Computed values

formula & symmetry & system & functional & remark & result \\
\hline
a-Al2O3 (7.2 OH/nm²) & - & H2 adsorbed on a full inhibitor layer of benzotriazole (bound by benzotriazole + OH* → C6H4N3* + H2O; 3.6 per nm²), supercell area of 1.11 nm² & HSE06-D3(BJ)//r2SCAN+rVV10 & r2SCAN+rVV10 missed its lab check on layers' densities and losses; includes a surface proton's move; one patch of a glass that a learned potential made; the slab has a lower form & energy of molecular adsorption, with negative values meaning bound -0.18 eV \\
electron-attachment-induced cleavage of vapor-phase SnCl3 into neutral SnCl2 and the atomic chlorine anion & - & - & CCSD(T)//ωB97X-D3(BJ) & not checked against measurements & thermochemical threshold E_th(0 K) -1.76 eV \\
the reaction CHCHCHCCHCHO* → CHCHCHCCHCO* + H* on Ir(111) & - & - & RPBE//rev-vdW-DF2 & - & activation energy from the adsorbed reactant 0.14 eV \\
gallium(III) arsenide (GaAs) & #216 & ordered alloy formed by replacing 1 out of every 4 Ga atoms with Al, neutral Ga3AlAs4 supercell, space group P-43m, uniaxial tension along [111], all other stress components relaxed & DFT (r2SCAN) & - & true stress at 15% elongation 13.4 GPa; true stress at 16.2% elongation 13.3 GPa; true stress at 16.9% elongation 13.3 GPa; true stress at 17.5% elongation 12.9 GPa \\